DFT results

When the (110) surface plane of MoRuAl (space group No. 107) (10.4 Å film) is calculated with r2SCAN+SOC, the work function is 4.6 eV.